Calculated properties

At the HSE06 level, the (110) face of rock-salt barium monotelluride (t_film = 19.7 Å) shows an electron affinity of 2.48 eV. When BaTe (cubic, Fm-3m) is measured, the electron affinity is 1.43 eV (298 K).
According to PBE, the (010) face of WZrSi2 (space group Pmc21) (t_film = 10.0 Å) has a mean distance to the nearest neighbour of 2.523 Å, a distance between the film's outermost nuclei of 8.915 Å and a shortest distance between two atoms of 2.400 Å.